{"formula": "ordered Ge1.5Si1.5C4", "sg": "R3m, #160", "xc": "DFT (r2SCAN)", "reciprocal of the direction-averaged inverse hole effective mass [mₑ]": 0.511}
{"formula": "potassium silver bromide (K2Ag3Br5)", "sg": "C2/m, #12", "xc": "DFT-PBEsol", "remark": "doubtful", "reciprocal of the direction-averaged inverse hole effective mass [mₑ]": 1.513}
{"formula": "MgBe4SSe4", "sg": "R3m, #160", "case": "(10-10) in-plane biaxial strain of +2%", "xc": "DFT (r2SCAN)", "reciprocal of the direction-averaged inverse hole effective mass [mₑ]": 0.617, "energy difference ΔE with respect to the unstrained lattice [meV/atom]": 7.014, "average in-plane normal stress (+ tensile, − compressive) [GPa]": 3.052}
{"formula": "lithium copper chloride (Li2CuCl3)", "sg": "I4/mmm, #139", "xc": "TASK", "reciprocal of the direction-averaged inverse hole effective mass [mₑ]": 1.072}